First-principles data

Si(100)-(2×1):H with one H per dimer atom, reaction Si-H* + HfI4 → Si-I* + HfHI3, in-plane cell area 1.18 nm², pressure of the gas 10 Pa; transition-state theory on ωB97M-V//r²SCAN+rVV10 (remark: r2SCAN+rVV10 missed its lab check on sticking probabilities); k_B T² d ln k/dT for the reaction from the adsorbed state at 250 °C 1.02 eV; log10 of the forward rate constant from the adsorbed state (s⁻¹) at 250 °C 2.3; log10 of the reverse rate constant in s⁻¹ at 250 °C 7.2; log10 of the fraction of impinging molecules that react at 250 °C -10.3
bare TiN (100) substrate, Si atom (in C3H7Cl2Si; bonded to C and 2 Cl, and to Ti of the surface) of reacted Si(nPr)Cl3 (split into C3H7Cl2Si (on Ti) and Cl (on Ti)), surface coverage 0.86 nm⁻²; r²SCAN on r²SCAN+rVV10 geometries (remark: other products may be lower); Bader effective charge of silicon in the ground state 1.57 e; Bader charge of Si with the core hole (hole charge included) 0.97 e; Bader electron gain ΔN of the adsorbate in response to core ionization (overestimates the transferred charge) 0.76
bare RuAl(110), C atom (bonded to 2 H, C and Ru; one of 2 alike) of intact adsorbed tricarbonyl(2,3-dimethylbutadiene)ruthenium, coverage 1.00 per nm²; r²SCAN+rVV10 (remark: at best metastable, as a reacted form is lower); d(C–H) 1.08 angstrom; d(C–C) 1.42 angstrom; d(C–Ru) 2.19 angstrom; height relative to the topmost heavy atom of the surface before adsorption 4.0 angstrom
gas-phase reaction Sn(tBu)(NMe2)3 + HF → Sn(tBu)F(NMe2)2 + HNMe2; transition-state theory on ωB97M-V//PBE0-D3(BJ) (remark: not checked against measurements; the reactants first form a complex; the barrier from the reactants' complex may be much higher); base-10 logarithm of the per-molecule reaction rate in s⁻¹ at 400 °C and p(co-reactant) = 100 Pa 6.9
amorphous In-Ga-Zn oxide (In:Ga:Zn = 2:1:3), O atom (bonded to 1 In and 3 Zn; 3.90 Å from the defect) at interstitial H (charge +1; as a hydroxyl; nearest metals Zn at 2.3 Å, Zn at 2.3 Å, Zn at 2.7 Å, Zn at 2.7 Å and Ga at 2.8 Å); r²SCAN (remark: not checked against measurements; a learned potential made the glass; without the cell's charged background, about 0.2 eV higher per unit of positive charge; with the core hole its sign may differ); initial-state O 1s core-level binding energy shift relative to the O average in the defect-free film 0.06 eV; initial-state ΔBE(O 1s) vs. the same atom without the defect 0.07 eV
CH2 on am-Al2O3 with a surface OH concentration of 7.2×10¹⁴ cm⁻², non-dissociative adsorption, θ = 0.90 nm⁻²; r²SCAN+rVV10 (remark: not checked against measurements; one small patch, and a learned potential made the glass; the surface is metastable, as it has a lower form; at best metastable, as a reacted form is lower in r2SCAN+rVV10; a bond of the surface opens); adsorption energy, negative when adsorption is favourable -2.38 eV
zinc- and silicon-codoped wurtzite AlN, with 8.33% and 8.33% of cation sites occupied, respectively, zero external stress, random alloy modelled by one Al40Zn4Si4N48 SQS; GGA-PBEsol; c-axis longitudinal speed of sound under open-circuit conditions 10.34 km/s
fluorinated β-Ga2O3(010) with 11.6×10¹⁴ F/cm², ligand transfer F* + NbCl5 → Cl* + NbFCl4, which hands Cl to a top Ga atom (originally bonded to 3 F and 2 O), simulation cell with a 1.37 nm² cross-section parallel to the surface; rev-vdW-DF2//r²SCAN+rVV10 (remark: not checked against measurements; the ligand ends on another atom; the surface is metastable, as it has a lower form); energy change of reaction, separated reactants to products after desorption -0.55 eV; E_des of the gaseous product 0.62 eV
elementary step RhI3* → RhI2* + I* on the Si-terminated (011) surface of MnP-type RhSi (axes b < a < c); harmonic transition-state theory on rev-vdW-DF2 (remark: this method missed its lab check on barriers); log10 of the forward rate constant in s⁻¹ at 200 °C 10.8; log10 of the forward rate constant in s⁻¹ at 300 °C 11.1; log10 of the forward rate constant in s⁻¹ at 400 °C 11.3; log10 of the backward rate constant in site⁻¹ s⁻¹ at 300 °C and unit coverages 7.1; log10 of the reaction probability per incident gas molecule at 300 °C 0.0
α-cristobalite SiO2(101) at a coverage of 4.9 NH2 nm⁻², band of the antisymmetric Si-C stretch of CH3 bonded to Si (mixed with the rock of CH3 bonded to Si; motion of the slab's own bonds; the lower in wavenumber of 2 such; one mode per cell) at the reacting site after the step N-H* + SiMe3(NMe2) → N-SiMe3* + HNMe2, cell covering 1.6 square nanometres; GGA-PBEsol (remark: one of several forms of this termination; the product may have lower forms); average interatomic distance in the bonds that stretch 1.875 angstrom
*SiHN(CH3)2 → *SiN(CH3)2 + *H on t-WSi2(112) (tetragonal phase, Si-terminated); harmonic transition-state theory on rev-vdW-DF2 (remark: this method missed its lab check on barriers; the surface itself rearranges; the barrier may be too low, as DFT didn't follow the whole path); log10 of the forward rate constant in s⁻¹ at 200 °C 4.4; log10 of the forward rate constant in s⁻¹ at 300 °C 6.1; log10 of the forward rate constant in s⁻¹ at 400 °C 7.3
amorphous oxide with a metal composition of In:Ga:Zn = 1:1:2, O atom (bonded to 1 Ga and 3 Zn; 2.60 Å from the defect) at interstitial H (charge -1; as H on metal; nearest metals Ga at 1.6 Å, Zn at 1.9 Å, Zn at 2.3 Å, In at 3.0 Å and Zn at 3.2 Å); r²SCAN (remark: such values missed their lab check; a learned potential made the glass; usually not the lowest form at this charge; includes a lasting rearrangement of the glass); C_Q(¹⁷O) -1.45 MHz; η_Q 0.75
initially bare Ag(111), after adsorbing 6.9 I per nm², reaction 1/2 I2(g) → I(surface), 0.86 nm² cell; r²SCAN+rVV10 (remark: this method missed its lab check; a rebuilt layer, which a real surface needn't reach); average ΔE of reaction over the coverage range from zero to the present coverage -1.41 eV; coverage-averaged reaction energy, 4.6 nm⁻² → this coverage -0.47 eV
aqueous reaction Si(OH)3-OH + HF (Si-O bond cleavage), no further explicit waters, etchant at 1 mol/L, associative path; PBE0-D3(BJ)/SMD//B3LYP-D4 (remark: this method missed its lab check; in ωB97M-V/SMD it lies below a neighboring minimum, so is no barrier from that side); ΔG of TS2 vs. separated reactants (Si–O cleavage, 25 °C) 7.7 kJ mol⁻¹
isolated neutral Ga–Te diatomic system, lowest-energy state found, separate α and β spatial orbitals; scalar-relativistic r²SCAN; twice the total spin projection (2S_z) at 0.3 Å 1; twice the total spin projection (2S_z) at 0.35 Å 1; twice the total spin projection (2S_z) at 0.45 Å 3; twice the total spin projection (2S_z) at 0.5 Å 3; twice the total spin projection (2S_z) at 0.6 Å 1; twice the total spin projection (2S_z) at 0.7 Å 1
single Co adatom at an A step (with a square microfacet) of Cu(111); GGA-PBEsol; adsorption energy difference between the foot of the step and the terrace (step minus terrace, negative if the step is favored) -0.875 eV
Ce in place of Hf at the 180° domain wall on (100) in polar orthorhombic (Pca21) Hf0.5Zr0.5O2, with the tetragonal pattern reversed and the polar layers in register, cations ordered in planes that alternate along c, charge 0, defect at (0, 0, 0) of the non-polar parent's cell, one defect per 51 Å² of wall, wall moving with oxygen crossing the cation plane; r²SCAN on r²SCAN+rVV10 geometries (remark: not checked against measurements; the wall slides freely from some places); overall DW propagation barrier across the defect site (easier direction) 0.361 eV; E_a for domain-wall motion past the defect (overall, hard direction) 0.410 eV
the aqueous cleavage of the Si-Ge bond of Si(GeH3)2F-GeH3 (a cluster model of SiGe) by F⁻, 3 further explicit waters, etchant at 1 mol/L, associative path; LC-ωPBE-D3(BJ)/SMD//B3LYP-D4 (remark: this method missed its lab check; no saddle was found, so a constrained structure stands in for it; in ωB97M-V/SMD it lies below a neighboring minimum, so is no barrier from that side); activation free energy from the separated reactants to the first transition state (Si–F bond formation) at 25 °C 34.9 kJ mol⁻¹; relative Gibbs energy of the third transition state (Si-O bond formation, 25 °C, separated reactants = 0) 72.9 kJ mol⁻¹
peracetic acid oxidation of the Ge–Ge bond of the Ge model cluster Ge(GeH3)2F–GeH3 in water, +3 explicit H2O, 1 M etchant, 1-step oxidation; ωB97M-V/SMD//B3LYP-D4 (remark: this method missed its lab check); ΔG of the reactant complex vs. separated reactants (25 °C) 17.8 kJ mol⁻¹; ΔG of the product complex vs. separated reactants (25 °C) -358.3 kJ mol⁻¹
wurtzite CaO, unstressed; GGA-PBEsol (remark: not checked against measurements; the wurtzite cell's phonons weren't tested); energy relative to the rock-salt phase 179.7 meV per formula unit
the gas-phase reaction SeMe(OH) → SeMe + OH; a collision-limit estimate on CCSD(T)//PBE0-D3(BJ) (remark: not checked against measurements); upper limit of log10 k∞ (k∞ in s⁻¹) at 200 °C -12.0; upper limit of log10 k∞ (k∞ in s⁻¹) at 300 °C -6.9; upper limit of log10 k∞ (k∞ in s⁻¹) at 400 °C -3.4
surface reaction CH2CO* + O* ⟶ CHCO* + OH* on the W(110) slab; RPBE//rev-vdW-DF2; activation energy E_a (reference: reactants adsorbed separately) 1.54 eV
gas-phase reaction InH2(hmds) → InH2 + hmds, hmds: bis(trimethylsilyl)amido; a collision-limit estimate on r²SCAN-D4//PBE0-D3(BJ) (remark: not checked against measurements); upper limit of log10 k∞ (k∞ in s⁻¹) at 200 °C -15.7; upper limit of log10 k∞ (k∞ in s⁻¹) at 300 °C -9.6; upper limit of log10 k∞ (k∞ in s⁻¹) at 400 °C -5.4
process ZrI(g) + e⁻ → Zr⁺(g) + I(g) + 2e⁻; PBE0-D3(BJ)//ωB97X-D3(BJ) (remark: not checked against measurements; includes a large, rough spin-orbit shift; a ground state's spin is unsure; an atom's spin-orbit lowering may be too small); thermodynamic energy threshold E_thr at 0 K 9.95 eV